Computed values

| Formula | Functional | Remark | Thermochemical threshold energy at 0 K [eV] |
|---|---|---|---|
| gas-phase dissociative electron attachment e⁻ + Ta(NEt)H3 → Ta(NEt)H2⁻ + H | B2GP-PLYP-D3(BJ)//ωB97X-D3(BJ) | not checked against measurements; a ground state's spin is unsure | 2.75 |